* product complex of NbBr₅ + Al(N(CH₃)₂)3 = Nb(N(CH₃)₂)Br₄ + Al(N(CH₃)₂)2Br (gas-phase ligand exchange), multiplicity: singlet: ωB97X-D3(BJ) aluminum–bromine distance for the bond that the reaction forms 2.30 angstrom, Mayer bond order of the Al–Br bond formed in the reaction 1.00